{"compound": "Au2TlP", "space_group": "I-42d", "method": "r2SCAN + spin-orbit coupling", "valence spin splitting [meV]": 190, "conduction spin splitting [meV]": 210}
{"compound": "K2CuAs", "space_group": "Cmcm", "method": "r2SCAN + spin-orbit coupling", "valence spin splitting [meV]": 0.00, "valence spin splitting coefficient α [eV Å]": 0.00, "conduction spin splitting [meV]": 0.00, "conduction spin splitting coefficient α [eV Å]": 0.00}
{"compound": "K3Pb2PaO6", "space_group": "P-3m1", "method": "r2SCAN + spin-orbit coupling", "valence spin splitting [meV]": 0.00, "valence spin splitting coefficient α [eV Å]": 0.00, "conduction spin splitting [meV]": 0.00, "conduction spin splitting coefficient α [eV Å]": 0.00}
{"compound": "C14H12O2S2", "space_group": "P-1", "method": "r2SCAN + spin-orbit coupling", "valence spin splitting [meV]": 0.00, "valence spin splitting coefficient α [eV Å]": 0.00, "conduction spin splitting [meV]": 0.00, "conduction spin splitting coefficient α [eV Å]": 0.00}
{"compound": "Cs3CaSn2F9", "space_group": "P-3m1", "method": "r2SCAN + spin-orbit coupling", "valence spin splitting [meV]": 0.00, "valence spin splitting coefficient α [eV Å]": 0.00, "conduction split off energy [eV]": 0.38, "conduction spin splitting [meV]": 0.00, "conduction spin splitting coefficient α [eV Å]": 0.00}
{"compound": "C10H13AgO2S2", "space_group": "P-1", "method": "r2SCAN + spin-orbit coupling", "valence spin splitting [meV]": 0.00, "valence spin splitting coefficient α [eV Å]": 0.00, "conduction spin splitting [meV]": 0.00, "conduction spin splitting coefficient α [eV Å]": 0.00}
{"compound": "YbSiN2", "space_group": "P21/c", "method": "r2SCAN + spin-orbit coupling", "valence spin splitting [meV]": 0.00, "valence spin splitting coefficient α [eV Å]": 0.00, "conduction spin splitting [meV]": 0.00, "conduction spin splitting coefficient α [eV Å]": 0.00}
{"compound": "Ba2SeICl", "space_group": "P3m1", "method": "r2SCAN + spin-orbit coupling", "valence spin splitting [meV]": 57, "valence spin splitting coefficient α [eV Å]": 0.32, "conduction spin splitting [meV]": 0.00, "conduction spin splitting coefficient α [eV Å]": 0.05}
{"compound": "SnO", "space_group": "P2_12_12_1", "method": "r2SCAN + spin-orbit coupling", "valence spin splitting [meV]": 0.00, "valence spin splitting coefficient α [eV Å]": 0.05, "conduction spin splitting [meV]": 0.00, "conduction spin splitting coefficient α [eV Å]": 0.22}
{"compound": "C8H14F2O5", "space_group": "P-1", "method": "r2SCAN + spin-orbit coupling", "valence spin splitting [meV]": 0.00, "valence spin splitting coefficient α [eV Å]": 0.00, "conduction spin splitting [meV]": 0.00, "conduction spin splitting coefficient α [eV Å]": 0.00}
{"compound": "Cs2CuPS4", "space_group": "Fddd", "method": "r2SCAN + spin-orbit coupling", "valence spin splitting [meV]": 0.00, "valence spin splitting coefficient α [eV Å]": 0.00, "conduction spin splitting [meV]": 0.00, "conduction spin splitting coefficient α [eV Å]": 0.00}
{"compound": "Zr(AsO4)F", "space_group": "C2/m", "method": "r2SCAN + spin-orbit coupling", "valence spin splitting [meV]": 0.00, "valence spin splitting coefficient α [eV Å]": 0.00, "conduction spin splitting [meV]": 0.00, "conduction spin splitting coefficient α [eV Å]": 0.00}
{"compound": "TlC6OF5", "space_group": "P-1", "method": "r2SCAN + spin-orbit coupling", "valence spin splitting [meV]": 0.00, "valence spin splitting coefficient α [eV Å]": 0.00, "conduction spin splitting [meV]": 0.00, "conduction spin splitting coefficient α [eV Å]": 0.00}
{"compound": "C4H10BN3", "space_group": "P2_1/c", "method": "r2SCAN + spin-orbit coupling", "valence spin splitting [meV]": 0.00, "valence spin splitting coefficient α [eV Å]": 0.00, "conduction spin splitting [meV]": 0.00, "conduction spin splitting coefficient α [eV Å]": 0.00}
{"compound": "Ba3Si2B6O16", "space_group": "P-1", "method": "r2SCAN + spin-orbit coupling", "valence spin splitting [meV]": 0.00, "valence spin splitting coefficient α [eV Å]": 0.00, "conduction spin splitting [meV]": 0.00, "conduction spin splitting coefficient α [eV Å]": 0.00}
{"compound": "Y3AuS6", "space_group": "P-1", "method": "r2SCAN + spin-orbit coupling", "valence spin splitting [meV]": 0.00, "valence spin splitting coefficient α [eV Å]": 0.00, "conduction spin splitting [meV]": 0.00, "conduction spin splitting coefficient α [eV Å]": 0.00}
{"compound": "PdH2Br6", "space_group": "C2/c", "method": "r2SCAN + spin-orbit coupling", "valence spin splitting [meV]": 0.00, "valence spin splitting coefficient α [eV Å]": 0.00, "conduction spin splitting [meV]": 0.00, "conduction spin splitting coefficient α [eV Å]": 0.00}
{"compound": "Na3ScSb2S6", "space_group": "C2/m", "method": "r2SCAN + spin-orbit coupling", "valence spin splitting [meV]": 0.00, "valence spin splitting coefficient α [eV Å]": 0.00, "conduction spin splitting [meV]": 0.00, "conduction spin splitting coefficient α [eV Å]": 0.00}
{"compound": "Cs2NaGaCl6", "space_group": "P-3m1", "method": "r2SCAN + spin-orbit coupling", "valence spin splitting [meV]": 0.00, "valence spin splitting coefficient α [eV Å]": 0.00, "conduction spin splitting [meV]": 0.00, "conduction spin splitting coefficient α [eV Å]": 0.00}
{"compound": "Ag2CuRhCl6", "space_group": "P1", "method": "r2SCAN + spin-orbit coupling", "valence spin splitting [meV]": 20, "valence spin splitting coefficient α [eV Å]": 0.12, "conduction spin splitting [meV]": 2}
{"compound": "VO2F", "space_group": "Pnma", "method": "r2SCAN + spin-orbit coupling", "valence spin splitting [meV]": 0.00, "valence spin splitting coefficient α [eV Å]": 0.00, "conduction spin splitting [meV]": 0.00, "conduction spin splitting coefficient α [eV Å]": 0.00}
{"compound": "WO2F2", "space_group": "Cc", "method": "r2SCAN + spin-orbit coupling", "valence spin splitting [meV]": 0.00, "conduction spin splitting [meV]": 140}
{"compound": "MgNbO3F", "space_group": "C2/m", "method": "r2SCAN + spin-orbit coupling", "valence spin splitting [meV]": 0.00, "valence spin splitting coefficient α [eV Å]": 0.00, "conduction spin splitting [meV]": 0.00, "conduction spin splitting coefficient α [eV Å]": 0.00}
{"compound": "C10H10Cl2N2OS", "space_group": "P-1", "method": "r2SCAN + spin-orbit coupling", "valence spin splitting [meV]": 0.00, "valence spin splitting coefficient α [eV Å]": 0.00, "conduction spin splitting [meV]": 0.00, "conduction spin splitting coefficient α [eV Å]": 0.00}